Compound & Case & Method & Remark & Energy of the saddle point relative to the starting site (without zero-point energy) [eV] \\
\hline
diffusion of subsurface N toward the Si-terminated tetragonal MoSi$_2$(112) surface & weakest-bound of 4 N adatoms per supercell (4.8 atoms/nm²), from its preferred site 2.15 to 4.3 Å below the surface to its preferred subsurface site in the top 2.15 Å, others still adsorbed & rev-vdW-DF2 & not checked against measurements; not the effective barrier, as the route passes a lower minimum that would trap the atom & 0.56 \\
inward diffusion of F at the Si/Ti-terminated C54-TiSi2(131) surface & axes a < b < c, the most weakly bound atom of an adsorbed layer of 5.4 F atoms/nm² (4 per cell), with the others left on the surface, from its most stable site up to 2.15 Å deep to that 2.15 to 4.3 Å deep & rev-vdW-DF2 & not checked against measurements; the saddle leads to a state with a displaced host atom; not the effective barrier, as the route passes a lower minimum that would trap the atom & 1.88 \\
inward diffusion of O at the Si-terminated Mo3Si(110) surface & 1.5 O atoms/nm², from its most stable site up to 2.15 Å deep to that 2.15 to 4.3 Å deep & BEEF-vdW on rescaled rev-vdW-DF2 geometries & not checked against measurements; not the effective barrier, as the route passes a lower minimum that would trap the atom & 0.67 \\
inward migration of nitrogen at the Si/Ti-terminated (0001) surface of Ti$_5$Si$_3$ & 4.2 nitrogen adatoms per square nanometer (2 per cell), all left on the surface but the most weakly bound, which moves from its best surface site to its best buried site no deeper than 2.15 Å & RPBE on rescaled rev-vdW-DF2 geometries & not checked against measurements; metastable, as a structure with one of the layer's atoms under the surface lies lower; a whole plane shifted sideways, so it may depend on the slab's size; a lower route may have been missed; not the effective barrier, as the route passes a lower minimum that would trap the atom & 0.80 \\
outward diffusion of F at the Al-terminated RuAl(100) surface & the most weakly bound atom of an adsorbed layer of 9.8 F atoms/nm² (7 per cell), with the others left on the surface, from its most stable site up to 2.15 Å deep to that on the surface & BEEF-vdW on rescaled rev-vdW-DF2 geometries & not checked against measurements; the saddle leads to a state with another adatom moved; not the effective barrier, as the route passes a lower minimum that would trap the atom & 0.02 \\
outdiffusion of sulfur at the Al$_3$Ti(110) surface with Al termination & 1.4 S·nm⁻², most stable 2.15–5 Å subsurface site → most stable surface site & rev-vdW-DF2 & not checked against measurements; metastable, as a structure with a displaced host atom lies over 1 eV lower; the saddle leads to a state with a displaced host atom; not the effective barrier, as the route passes a lower minimum that would trap the atom & 0.95 \\
S diffusion into the stepped Rh(211) surface & 1.4 × 10¹⁴ S atoms/cm², migration from the most favorable site no deeper than 2.15 Å to the most favorable one 2.15–4.3 Å deep & r²SCAN+rVV10 on rescaled rev-vdW-DF2 geometries & not checked against measurements; the slab may have a lower magnetic state; a host atom moved far off its site; the saddle leads to a state with a displaced host atom; not the effective barrier, as the route passes a lower minimum that would trap the atom & 2.40 \\
outward diffusion of O at the N-terminated ε-TaN(10-11) surface & 1.2 O atoms/nm², from its most stable site 2.15 to 4.3 Å deep to that up to 2.15 Å deep & r²SCAN+rVV10 on rescaled rev-vdW-DF2 geometries & not checked against measurements; the saddle leads to a state with a displaced host atom; not the effective barrier, as the route passes a lower minimum that would trap the atom & 1.56 \\